Calculated properties

hexagonal Cs6K3MnSb4 [P6_3/mmc]
functional: DFT-PBE
formation energy: -0.35 eV atom⁻¹

orthorhombic CO4Si [C222_1], -2.4% [001] uniaxial strain
functional: DFT-PBEsol
hole conductivity effective mass (directional harmonic mean): 1.905 m0
energy relative to the unstrained structure: 2.168 meV atom⁻¹
uniaxial tensile stress (negative in compression): -2.371 GPa

rhombohedral CoMo [R-3m], biaxially strained by +0.75% in the (0001) plane
functional: DFT-PBE
magnetization M: 0.00 μB/atom

MgZnO2 [P4/mmm], -2.25% biaxial strain in the (100) plane
functional: DFT (LDA)
static dielectric constant κ: 14.1